Computed values

## monoclinic HfO2, Sn-for-Hf substitution complexed with a C-for-O substitution, at the O site with 3 Hf neighbors (average distance 2.08 Å), spin moment 2 μB in the 0 charge state and 1 μB in the -1 charge state, with the -1 charge state in a metastable structure
r2SCAN results
remark: one charge is never the lowest (negative U); the spin is unsure; the host also self-traps holes; such values missed their lab check
0 K emission peak width (FWHM) for capture of a VBM hole by the -1 charge state: 0.49 eV

## diamond cubic Si (space group Fd-3m), C on Si's site next to interstitial Cl, net spin 1 μB at charge 0 and 0 μB at charge -1, in a metastable form at charge 0
HISS results
remark: it has rearranged away from the named sites; such values missed their lab check
0 K emission peak width (FWHM) for capture of a VBM hole by the -1 charge state: 0.14 eV

## w-AlN, Al self-interstitial, M_tot = 0 μ_B at q = +1, M_tot = 1 μ_B at q = 0
HISS results
remark: such values missed their lab check
0 K emission peak width (FWHM) for capture of a VBM hole by the 0 charge state: 0.53 eV

## β-Si3N4, interstitial H atom complexed with a Ti-for-Si substitution, total magnetic moment 0 μB for q = +1 and 1 μB for q = 0, metastable configuration at q = 0
DD-r²SCAN results
remark: such values missed their lab check
spectral width of the emission at T = 0 K (e⁻ capture, initial q = +1): 0.62 eV
0 K emission peak width (FWHM) for capture of a VBM hole by the 0 charge state: 0.62 eV